Calculations on monoclinic Li$_2$SbSe$_3$ in C2/m with r²SCAN yield a R at λ = 450 nm of 32 %, a R at λ = 550 nm of 23 %, a R at λ = 633 nm of 27 % and a R at λ = 650 nm of 28 %.
Calculations on Ir2CuSn4 in R-3m with r²SCAN yield a R at λ = 450 nm of 51 %, a R at λ = 550 nm of 53 %, a R at λ = 633 nm of 53 % and a R at λ = 650 nm of 53 %.
Calculations on tetragonal intermetallic Y$_2$Pt$_4$Zn$_3$Al in P$\bar{4}$m2 with r²SCAN yield a R at λ = 450 nm of 43 %, a R at λ = 550 nm of 60 %, a R at λ = 633 nm of 66 % and a R at λ = 650 nm of 67 %.
Calculations on monoclinic Y$_6$PtAs$_2$Te$_3$ in C2/m with r2SCAN+rVV10 yield a R at λ = 450 nm of 33 %, a R at λ = 550 nm of 27 %, a R at λ = 633 nm of 24 % and a R at λ = 650 nm of 24 %.